trigonal C3TiZr2 (space group P-3m1), neutral missing C atom (v_C) by r²SCAN → net moment change per monovacancy (ΔM_vac) 0.00 μ_B
rhombohedral magnesium zirconate (space group R-3), neutral missing O atom (v_O) by r²SCAN → net moment change per monovacancy (ΔM_vac) 0.00 μ_B
monoclinic Ba3RhZn3 (space group C2/m), neutral missing Zn atom (v_Zn) by r²SCAN → net moment change per monovacancy (ΔM_vac) 0.14 μ_B
hexagonal GST-147, neutral missing Sb atom (v_Sb) by r2SCAN+rVV10 → net moment change per monovacancy (ΔM_vac) 0.00 μ_B
Tl2Pb2Te3 (space group C2/c), neutral Te vacancy by r2SCAN+rVV10 → net moment change per monovacancy (ΔM_vac) 0.00 μ_B
tetragonal PdTh2 (space group I4/mcm), neutral missing Th atom (v_Th) by r²SCAN → net moment change per monovacancy (ΔM_vac) 0.00 μ_B
orthorhombic lanthanum lutetium oxide (space group Pnma), neutral missing O atom (v_O) by HSE06 → net moment change per monovacancy (ΔM_vac) 0.00 μ_B
orthorhombic Ag3Ca2 (space group Cmce), neutral missing Ca atom (v_Ca) by r²SCAN → net moment change per monovacancy (ΔM_vac) 0.00 μ_B
CaAg (space group Cmcm), neutral Ca vacancy by r²SCAN → net moment change per monovacancy (ΔM_vac) 0.00 μ_B
rhombohedral Ba3Pt8Tl (space group R3m), neutral missing Ba atom (v_Ba) by PBEsol → net moment change per monovacancy (ΔM_vac) 0.00 μ_B
orthorhombic O4SiV2 (space group Pnma), neutral missing Si atom (Va_Si) by r2SCAN+U → net moment change per monovacancy (ΔM_vac) 2 μ_B
MgCd2S3 (space group Cmc21), neutral Cd vacancy by r²SCAN → net moment change per monovacancy (ΔM_vac) 0.00 μ_B